DFT results

r²SCAN+rVV10 gives Hg3Te2Br2 (space group No. 199) a formation energy of -0.41 eV/atom. r²SCAN+rVV10 with independent particles and HSE06's gap gives elpasolite YNaCs2F6 (space group No. 225) (gap: HSE06, wavelength: 193, thickness: 500) a spread of the onset of absorption between polarisations of 0.00 eV, an absorption coefficient at 193 nm of 0.00 per μm, a limiting solar efficiency of a film 500 nm thick of 0.0 %, an electronic permittivity by independent particles of 2.28 and a Abbe number of 89.3. r2SCAN meta-GGA gives the (331) surface plane of half-Heusler InLiGe (space group No. 216) a surface energy of 0.71 J/m2. r2SCAN meta-GGA gives Mg3TeO6 (space group R-3) a magnetic moment of 0.00 μB/atom. r2SCAN meta-GGA predicts that Ga2Se5 (space group No. 5) has a density of 4.71 g/cm³, an energy above competing phases of 28 meV/atom and a cohesive energy of 3.09 eV/atom. r2SCAN meta-GGA gives the (101) surface plane of AlKH4 (space group No. 123) (remark: perhaps lowered by a distortion) a surface energy of 0.25 J/m2. r2SCAN meta-GGA predicts that the (20-21) surface plane of PtLa2Ge3 (space group No. 191) has a work function of 3.53 eV. r2SCAN meta-GGA predicts that CuGe2P3 (space group No. 9) has a bulk modulus of 90 GPa. When CuGe2P3 (E1, F-43m) is measured, the bulk modulus is 86.7 GPa.